At the DFT-r2SCAN level, W substituting for Ru at the Σ5 (310)[001] symmetric tilt grain boundary in CsCl-type RuAl (substituting for Ru 1.7 Å from the boundary plane, one solute atom per 0.84 nm²) (remark: not checked against measurements) shows an energy change on moving the solute from a substitutional site in bulk RuAl to the segregation site of -0.22 eV.